Compound & System & Method & Remark & Result \\
\hline
bare Al(111) & Zr atom (bonded to 3 N and 5 C, and to Al of the surface) of intact adsorbed ZrCp(NMe2)3, coverage 0.91 per nm² & r²SCAN ΔSCF on r²SCAN+rVV10 geometries & its lab check passed, but had no case like this; partly dissociated, with a bond stretched by over 18%; its calibration, in a metal, may not carry over; less sure for a transition metal in a compound & Zr 3d5/2 binding energy (referenced to the Fermi level, calibrated to one measured line) 180.74 eV \\
monoclinic ZrO$_{2}$($\bar{1}$11) hydroxylated to 4.5 bridged OH groups/nm² & surface Zr atom (bonded to 6 O, and to Cl of the adsorbate; 1.7 Å below the adsorbate-free surface's top heavy atom) beside reacted HfCp2Cl2 (split into C10H10ClHf (on O) and Cl (on Zr)), adsorption density 0.75 nm⁻² & PBEsol ΔSCF on r²SCAN+rVV10 geometries & its lab check passed, but had no case like this; its calibration, in a metal, may not carry over; other products may be lower; less sure for a transition metal in a compound & Zr 3d5/2 BE (vs. E$_{vac}$ of the adsorbate-free surface, one-point calibration to experiment) 185.87 eV \\
pristine ($\bar{1}$11) facet of m-HfO$_{2}$ & Zr atom (in C9H17N2Zr; bonded to 2 N and 5 C, and to 2 O of the surface) of the adsorbed product of the step ZrCp(NMe2)3 → Zr(C5H5)(NMe2)2* + NMe2*, adsorption density 0.76 nm⁻² & r²SCAN ΔSCF on r²SCAN+rVV10 geometries & its lab check passed, but had no case like this; its calibration, in a metal, may not carry over; the product may have lower forms; less sure for a transition metal in a compound & Zr 3d5/2 BE (vs. E$_{vac}$ of the adsorbate-free surface, one-point calibration to experiment) 186.66 eV \\
β-Si3N4(0001) with 6.0 OH and 6.0 NH per nm² & Zr atom (in C8H25N4Zr; bonded to 4 N, and to O of the surface) of reacted Zr(NMe2)4 (turned into C8H25N4Zr (with H from the slab, on O)), coverage 0.67 per nm² & HSE06 ΔSCF on r²SCAN+rVV10 geometries & its lab check passed, but had no case like this; the surface is metastable, as it has a lower form; its calibration, in a metal, may not carry over; other products may be lower; less sure for a transition metal in a compound & Zr 3d5/2 BE (vs. E$_{vac}$ of the adsorbate-free surface, one-point calibration to experiment) 186.35 eV \\